DFT results

When B trapped at a vacancy of N in Ta2N in P-31m (the lowest of the inequivalent N sites, B next to 6 Ta) is calculated with r²SCAN, the shortest B-Ta interatomic distance is 2.19 Å and the distance from B to the nearest ideal N lattice site (vacant) is 0.00 Å.